Computed values

Within r2SCAN, β-SrCN$_2$ [R$\bar{3}$m] is found to have a band edge's slope at 300 K (valence edge at a fixed lattice) of 0.62 meV/K, a band edge's zero point shift (valence edge at a fixed lattice) of 214 meV and a band edge's shift at 300 K (valence edge at a fixed lattice) of 339 meV. BiMgTeO6 [P-31c] was studied in HSE06 with spin–orbit coupling, where its undoped Seebeck coefficient (300 K) equals 6 μV/K, its undoped Seebeck coefficient (600 K) equals 6 μV/K and its undoped Seebeck coefficient (900 K) equals 9 μV/K. tetragonal MgGaAlSe$_4$ [I$\bar{4}$] was studied in r2SCAN+rVV10, where its highest phonon frequency equals 394 cm-1, its highest longitudinal phonon frequency at gamma equals 394 cm-1, its mean phonon frequency equals 190 cm-1, its Debye temperature of the mean phonon frequency equals 364 K, its widest phonon gap equals 29 cm-1 and its zero point energy equals 35.3 meV/atom. Within r2SCAN with spin–orbit coupling, hole carriers in B1 TiC (remark: The undoped crystal's own electrons and holes change the coefficient by 10 μV/K or more up to 10²¹ per cm³ at 300 K, up to 10²¹ at 600 K and up to 10²¹ at 900 K, and the second set's often at heavier doping and lower temperature too. Those values, of which some even have their sign reversed, hang on the overlap, and on giving electrons and holes the same relaxation time. r2SCAN can close a real gap. HSE06 gives these bands no gap) is found to have a Seebeck coefficient at 600 K (doping 1e+18 per cm³) of -10 μV/K, a Seebeck coefficient at 600 K (doping 1e+19 per cm³) of -10 μV/K, a Seebeck coefficient at 600 K (doping 1e+20 per cm³) of -10 μV/K and a Seebeck coefficient at 600 K (doping 1e+21 per cm³) of -7 μV/K. eta-MgZn2 [P63/mmc] was studied in r2SCAN, where its mean linear thermal expansion (100 K) equals 14.6 ppm/K, its mean linear thermal expansion (200 K) equals 19.7 ppm/K, its mean linear thermal expansion (300 K) equals 21.0 ppm/K, its mean linear thermal expansion (400 K) equals 22.0 ppm/K, its mean linear thermal expansion (500 K) equals 22.0 ppm/K and its mean linear thermal expansion (700 K) equals 22.0 ppm/K. Within r2SCAN, cubic SrB$_6$ [Pm$\bar{3}$m] is found to have a mean on site force constant (Sr) of 81 N/m and a mean on site force constant (B) of 357 N/m. Within r2SCAN with spin–orbit coupling, electrons in the conduction band of triclinic Sr$_3$Al$_3$N$_5$ [P$\bar{1}$] is found to have a highest power factor over relaxation time (300 K) of 2.4 ×10¹⁰ W/(m K² s), a highest power factor over relaxation time (600 K) of 6.4 ×10¹⁰ W/(m K² s) and a highest power factor over relaxation time (900 K) of 11 ×10¹⁰ W/(m K² s). Within r2SCAN, tetragonal K$_3$VO$_4$ [I$\bar{4}$2m] (remark: signs depend on the cell's orientation) is found to have a piezoelectric strain coefficient (d14) of -35.8 pC/N and a piezoelectric strain coefficient (d36) of -60.8 pC/N.